First-principles data

- clean MgO(100) slab, surface Mg atom (bonded to 5 O, and to Cl of the adsorbate; 0.1 Å above the adsorbate-free surface's top heavy atom; one of 3 alike) beside intact adsorbed BCl3, surface concentration Γ = 0.71 nm⁻²: r2SCAN+rVV10 (remark: a bond of the surface opens) min. Mg-O bond distance 2.02 Å, longest Mg–O bond 2.25 Å, substrate–adsorbate bond distance d(Mg–Cl) 2.71 Å